Task: estimate the PBEsol result for rhombohedral Co5Pt2Pd (R3m, #160) (no spin).
Answer: lattice constant a 2.603 Å, lattice constant c 49.18 Å, density 13.66 g/cm³ and mean distance to the nearest neighbour 2.473 Å

Q: What does r2SCAN give for rhombohedral In3Al2Sb5 (R3m, #160)?
A: The lattice constant a is 4.530 Å, the lattice constant c is 55.47 Å, the density is 5.091 g/cm³ and the mean distance to the nearest neighbour is 2.737 Å.

Q: What does r2SCAN+rVV10 give for trigonal GeSb4Se7 (P-3m1, #164) (at 4 GPa)?
A: The lattice constant a is 3.949 Å, the lattice constant c is 21.57 Å, the density is 6.341 g/cm³, the mean distance to the nearest neighbour is 2.775 Å, the shortest distance from Sb to its first shell of neighbours is 2.759 Å and the longest distance from Sb to its first shell of neighbours is 2.945 Å.

Task: estimate the PBEsol result for monoclinic Pd5S (C2/m, #12).
Answer: lattice constant a 8.933 Å, lattice constant b 4.242 Å, lattice constant c 5.366 Å, density 10.82 g/cm³, mean distance to the nearest neighbour 2.432 Å and β of the conventional cell 121.7 °

Q: What does r2SCAN+rVV10 give for orthorhombic Al2B5N4As3 (Imm2, #44)?
A: The lattice constant a is 2.619 Å, the lattice constant b is 2.909 Å, the lattice constant c is 43.56 Å, the density is 3.891 g/cm³ and the mean distance to the nearest neighbour is 1.735 Å.

Q: What does r2SCAN give for Rh2O3(II)-type Fe2O3 (Pbcn) (+1% uniaxial strain along [100])?
A: The lattice constant a is 7.534 Å, the lattice constant b is 5.084 Å, the lattice constant c is 5.240 Å, the density is 5.285 g/cm³, the mean distance to the nearest neighbour is 1.975 Å and the shortest distance from Fe to its first shell of neighbours is 1.973 Å.
In experiments on unstrained Fe2O3 (R-3c), the density is 5.25 g/cm³ (288 to 293 K).

Q: What does r2SCAN+D3(BJ) give for monoclinic PtV2S6 (C2/m, #12)?
A: The lattice constant a is 11.69 Å, the lattice constant b is 3.068 Å, the lattice constant c is 9.625 Å, the density is 5.199 g/cm³, the mean distance to the nearest neighbour is 2.342 Å and the β of the conventional cell is 115.1 °.

Q: What does PBEsol give for orthorhombic Fe13Ni (Amm2, #38) (-0.75% biaxial strain in the (100) plane) (remark: doubtful)?
A: The lattice constant a is 3.890 Å, the lattice constant b is 2.402 Å, the lattice constant c is 29.53 Å, the density is 9.443 g/cm³, the mean distance to the nearest neighbour is 2.388 Å and the shortest distance from Fe to its first shell of neighbours is 2.376 Å.